Calculated properties

| Compound | Symmetry | Case | Functional | Remark | Result |
|---|---|---|---|---|---|
| LiF(100) facet | - | ligand transfer F* + BF2Cl → Cl* + BF3, which hands Cl to a top Li atom (originally bonded to 5 F), 1.18 nm^2 surface supercell | HSE06-D3(BJ)//r2SCAN+rVV10 | r2SCAN+rVV10 missed its lab check on barriers; a lower path may exist; the saddle may be that of another motion | barrier height measured from the adsorbed state 1.80 eV; ETS − E_separated reactants 0.77 eV; reverse activation barrier relative to the adsorbed products 0.59 eV |
| bare Si0.25Ge0.75(001)-2×1 | - | band of the scissor of SiH2 bonded to C and Si (one mode per cell) at the reacting site after the step SiH3CH3(g) → SiH2CH3* + H* (at the two atoms of one dimer (bare Si and bare Si)), supercell cross-section 2.5 nm² | PBEsol | not checked against measurements; the product may have lower forms; rough, from few k-points | absolute IR intensity A per cell (E ∥ surface, both directions summed) 85 km/mol |
| Ge monomer on Os(0001) | - | - | PBEsol | not checked against measurements | ΔE_ads from the free atom (negative = exothermic) -5.345 eV |
| reaction Al(N(CH3)2)2(dmap)* → Al(N(CH3)2)(dmap)* + N(CH3)2* on Al/Cu-terminated η2-CuAl(001) (axes b < c < a) | - | dmap: 1-dimethylamino-2-propoxide | rev-vdW-DF2 | this method missed its lab check | forward activation barrier from the adsorbed reactant 1.30 eV; energy of the activated complex relative to the reactant in the gas phase -2.03 eV |
| elementary step HI* + O* → OH* + I* on Mo5Si3(110) with Si termination | - | - | RPBE//rev-vdW-DF2 | - | energy barrier measured from the isolated adsorbed reactants 0.29 eV |
| LaCl3(10-10) | - | ligand transfer Cl* + H(Me2amd) → Me2amd* + HCl (Me2amd = N,N'-dimethylacetamidinate), which hands Me2amd to a top La atom (originally bonded to 8 Cl), 1.96 nm² cell | r2SCAN+rVV10 | this method missed its lab check on barriers; a lower path may exist | barrier height measured from the adsorbed state 1.87 eV; ETS − E_separated reactants 0.38 eV; reverse activation barrier relative to the adsorbed products 0.04 eV; overall barrier including desorption (largest rise from any state to a later one) 2.03 eV |
| Mg4/Mo(110) | - | not reacted with the substrate | PBEsol | the same calculation in r2SCAN+rVV10 missed its lab check; a larger cell may hold a lower, longer shape | E_upright/heaped − E_flat 1.53 eV |
| reaction Rh(acac)(CO)2* → Rh(acac)(CO)* + CO* on Rh(111) precovered with 3.8 CO per nm² | - | 1.57 nm² cell, acac: acetylacetonate | harmonic transition-state theory on RPBE//rev-vdW-DF2 | may be too fast, as any rise to the separated fragments isn't counted | log10 kf(200 °C) in s⁻¹ 10.9; log10 kf(300 °C) in s⁻¹ 11.2; log10 kf(400 °C) in s⁻¹ 11.5; log10 of the unblocked reaction probability per gas-surface encounter at 300 °C (no blocking by the layer) -3.3 |
| c-Si | - | pair made of interstitial vanadium and a substitutional Au impurity, charge 0, spin 1, about C3v symmetry, nucleus: Si with 4 Si at 2.32 to 2.42 Å and 1 V at 2.51 Å, 2.51 Å from the atom with the most spin, mean of 3 alike | DD-PBE0 on HSE06 geometries | - | local spin population from Voronoi analysis 0.043 electrons |
| corundum (Al2O3) | - | Cu_i, total magnetic moment 0 μB for q = +1 and 1 μB for q = 0 | HSE06 | one charge is never the lowest (negative U); from an extrapolated curve; such values missed their lab check | reorganization energy in charge state 0, from the optimized geometry of charge state +1 1.85 eV; Huang–Rhys factor in charge state 0, starting from the geometry of charge state +1 45 |
| one Ru adatom at the A step of Re(0001), the step with a square microfacet | - | - | transition-state theory on r2SCAN+rVV10 | this method missed its lab check on barriers | hopping rate per path along the step edge, at its foot, at 25 °C 7.7e-08 s⁻¹; hopping rate per path along the step edge, at its foot, at 100 °C 0.00078 s⁻¹; hopping rate per path along the step edge, at its foot, at 250 °C 29 s⁻¹; hopping rate per path along the step edge, at its foot, at 400 °C 9800 s⁻¹ |
| 4H-CSi | - | pair made of a missing C atom and vanadium replacing Si, at h-C and h-Si lattice sites, total magnetization 2 μB for q = +1 and 1 μB for q = 0 | DD-r2SCAN | the spin is unsure; the carrier changes its orbital on the way; from an extrapolated curve; such barriers missed their lab check, and real ones can be far lower | classical barrier for electron capture at charge state +1 (configuration-coordinate diagram) 0.94 eV |
| homogeneous gas reaction in which Sn(CH3)4 and Si2H6 swap ligands to yield SnH(CH3)3 and CH3SiH2SiH3 | - | - | r2SCAN-D4//ωB97X-D3(BJ) | not checked against measurements | reaction enthalpy ΔHr (298 K) -15.9 kJ/mol |
| amorphous oxide of In and Zn in the atomic ratio 5:1 | - | O atom (neighbours Zn at 1.97 Å (which has 4 O), In at 2.07 Å (6 O), In at 2.14 Å (5 O); 2.97 Å from the defect) at interstitial H (charge -1; as H on metal; nearest metals In at 1.8 Å, In at 1.9 Å, In at 3.0 Å, In at 3.5 Å and Zn at 3.6 Å) | LAK on r2SCAN geometries | such values missed their lab check; a learned potential made the glass; usually not the lowest form at this charge | ¹⁷O C_Q 2.62 MHz; quadrupolar asymmetry 0.15 |
| BN | F-43m | Mg_B-C_N pair, charge -1, spin 1/2, about C3v symmetry, nucleus: B with 4 N at 1.56 to 1.57 Å, 2.71 Å from the atom with the most spin, mean of 3 alike | r2SCAN on HSE06 geometries | in a test radical the isotropic part was over 25% off the all-electron value | isotropic ¹¹B hyperfine coupling constant -0.45 MHz; dipolar hyperfine coupling T of ¹¹B (A∥ = a_iso + 2T) 1.11 MHz |
| reaction Ru(dmbd)(CO)3* → Ru(dmbd)(CO)2* + CO* on Ru(10-15) precovered with 5.9 CO per nm² | - | 1.69 nm² cell, dmbd: 2,3-dimethylbutadiene | harmonic transition-state theory on RPBE//rev-vdW-DF2 | any barrier to entering the layer is left out; no saddle, and the path may rise further; may be too fast, as any rise to the separated fragments isn't counted | log10 of the unblocked reaction probability per gas-surface encounter at 300 °C (no blocking by the layer) -6.7 |
| amorphous InGaZnO_x (In/Ga/Zn molar ratio 1/3/6) | - | O atom (bonded to 2 In and 2 Zn; 2.67 Å from the defect) at an O vacancy (charge 0; the missing O was bonded to 3 In and 1 Zn; nearest metals In at 2.0 Å, Zn at 2.4 Å, In at 2.5 Å, In at 2.5 Å and In at 3.0 Å) | r2SCAN | not checked against measurements; a learned potential made the glass; it may ionize in a larger cell; with the core hole its sign may differ | initial-state O 1s binding energy relative to the average for oxygen in the defect-free film 0.52 eV; initial-state O 1s core-level binding energy shift relative to the same atom in the defect-free structure 0.31 eV |
| gas-phase dissociative ionization e⁻ + ZrH(NHMe)3 → ZrH(NHMe)2⁺ + NHMe + 2 e⁻ | - | - | CCSD(T)//ωB97X-D3(BJ) | not checked against measurements | thermochemical threshold at 0 K 10.11 eV |
| wurtzite AlN | - | Zn_Al-S_N pair, minimum-energy configuration at every charge state | r2SCAN | not checked against measurements | defect relaxation volume for q = 0 14.8 Å3; rate of change of formation energy with (001) in-plane biaxial tensile strain at charge 0 -279 meV/%; strain derivative of the defect formation energy for uniaxial stress along [100] (tensile strain positive), charge state 0, minimum over defect orientations -107 meV/%; highest slope of formation energy vs. tensile strain among defect orientations, uniaxial stress along [100], charge 0 -96 meV/% |
| reaction AlH3(N(CH3)3)* → AlH3* + N(CH3)3* on Al/Ni-terminated NiAl(110) precovered with 3.2 PF3 per nm² | - | cell cross-section 0.94 nm^2 | harmonic transition-state theory on rev-vdW-DF2 | this method missed its lab check on clean surfaces' barriers; no saddle was found on the path; may be too fast, as any rise to the separated fragments isn't counted | log10 kf(200 °C) in s⁻¹ 5.7; log10 kf(300 °C) in s⁻¹ 7.5; log10 kf(400 °C) in s⁻¹ 8.8; log10 of the unblocked reaction probability per gas-surface encounter at 300 °C (no blocking by the layer) 0.0 |
| Al3InP4 | P-43m | B_Al, ordered alloy | DD-RSH-CAM | - | shortest B–P bond length, q = 0 2.07 Å; off-centre displacement of the B atom at charge 0 0.01 Å |
| α-cristobalite SiO2(101) with 4.9 single silanols per nm² | - | gain peak (mostly the O-H stretch of OH bonded to Si) in the infrared difference spectrum (after less before, reacting groups only, field normal to the surface, 20 cm-1 line width) of the step O-HfCl3* + tBuOH → O-HfCl2(OtBu)* + HCl (earlier: HfCl4 binds at O-H and loses Cl as HCl), 1.6 nm² cell | r2SCAN+rVV10 | such values missed their lab check in r2SCAN+rVV10; the product may have lower forms | vibrational frequency in the harmonic approximation 3814 cm-1 |
| reaction of HF with Ge(OH)3–OGe(OH)3 (model compound for GeO2) that cleaves the Ge–O linkage in aqueous solution | - | 1 extra explicit H2O, 1 M etchant, associative mechanism | ωB97M-V/SMD//B3LYP-D4 | this method missed its lab check | G(reactant complex) − G(separated reactants) at 25 °C 16.3 kJ/mol; Gibbs free energy of the first transition state (Ge-F bond formation and H transfer) relative to the separated reactants at 25 °C 35.3 kJ/mol; ΔG of the first intermediate (adduct) vs. separated reactants at 25 °C 24.5 kJ/mol; ΔG of the second intermediate vs. separated reactants (adduct, 25 °C) 4.3 kJ/mol; Gibbs energy ΔG of transition state 3 (involving 2 hydrogen transfers) at 25 °C referenced to the reactants at infinite separation 34.7 kJ/mol; free energy of adduct intermediate IM3 with respect to the isolated reactants at 25 °C 10.3 kJ/mol |
| gas-phase ion-pair formation e⁻ + TeCl(NHtBu) → TeCl⁻ + NHtBu⁺ (rearranged) + e⁻ | - | - | r2SCAN-D4//ωB97X-D3(BJ) | not checked against measurements | thermochemical threshold at 0 K 4.90 eV |